Simulation summary

clean (111) surface of platinum, surface Pt atom (bonded to 9 Pt, and to C and W of the adsorbate; 0.2 Å above the adsorbate-free surface's top heavy atom) beside the adsorbed product of the step W(CO)5* → W(CO)4* + CO* (earlier: W(CO)6 dissociates at its bond to CO), surface coverage 0.94 nm⁻² | r2SCAN ΔSCF on r2SCAN+rVV10 geometries (remark: its lab check passed, but had no case like this; the program warned about the relaxation's electronic state; the product may have lower forms) | Pt 4f7/2 core-level binding energy (CLBE, Fermi-level reference, aligned to one measured peak): 71.12 eV | Pt 4f7/2 chemical shift referenced to the substrate's own Pt 4f7/2 line: 0.06 eV | Pt 4f7/2 CLS in the initial-state approximation, relative to the substrate peak: -0.30 eV | screening component of the substrate-referenced platinum 4f7/2 binding-energy shift: 0.36 eV